Simulation summary

1. Sb-doped SiGe (F-43m, 3.7×10²⁰ cm⁻³, 1.56% of Si sites substituted), ordered-alloy model without spin-orbit coupling, periodic arrangement of neutral dopant atoms, undoped bulk r2SCAN cell dimensions: HSE06 on r2SCAN geometries (remark: not checked against measurements) E_F − E_C (undoped host with the same number of electrons in jellium) 0.156 eV
2. InGaZnO4 in the amorphous state, O atom (bonded to 2 Ga and 1 Zn at 1.83 to 1.94 Å), pristine, quenched model 4: LAK on r2SCAN geometries (remark: such values missed their lab check; a learned potential made the glass) ¹⁷O C_Q 5.67 MHz
3. bilayer of α-In2Se3-type Ga2Se3 (fourfold side down) on α-In2Se3-type Ga2Se3 (fourfold side up) in AcBbA BaAcB stacking, sites labeled bottom to top, uppercase for anions and lowercase for cations: DFT (LDA) (remark: not checked against measurements) energy of the valence band top measured from the vacuum level above -6.166 eV, conduction band edge E_c relative to the vacuum level on the upper side -5.367 eV
4. gaseous SiH2F⁻, singlet, anion of: fluorosilyl radical: ωB97X-D3(BJ) energy of zero-point vibrations 0.430 eV
5. monoclinic HfO2(010) slab contacted on both sides by TiN(001), with a surplus of 3.7 O atoms nm⁻², N atom (bonded to 1 H at 1.04 Å and 3 Ti at 2.15 to 2.29 Å; bonded to the added H; 2.1 Å into the electrode from the electrode's outer plane) at interstitial H (2.7 Å into the electrode from the electrode's outer plane) in a stack: DFT (r2SCAN) (remark: one small model of the interface) Bader partial charge q of nitrogen (ground state) -1.58 e
6. gaseous ZrH3⁻, triplet, anion of: zirconium trihydride: ωB97X-D3(BJ) (remark: a ground state's spin is unsure) net atomic charge of zirconium in the Hirshfeld scheme -0.15 e, Hirshfeld charge per H atom -0.28 e, Hirshfeld ρ_s(Zr) 1.92, lowest Hirshfeld spin population on a single H atom 0.01, maximum Hirshfeld net spin (α − β) at any one hydrogen centre 0.03
7. cubic Al3Sc [Pm-3m], Zn incorporated on the Al sublattice (Zn(Al)): RPBE on r2SCAN geometries (remark: not checked against measurements) defect formation energy of dissolved Zn, chemical potentials fixed by bulk Zn and bulk Al 0.03 eV
8. dissociation of adsorbed cyclo[CH2CH2CHCHCH] into adsorbed CpH and H on the Co/Si-terminated CoSi(100) surface: optB88-vdW//rev-vdW-DF2 (remark: the same calculation in rev-vdW-DF2 missed its lab check) E_a from the adsorbed reactant 1.07 eV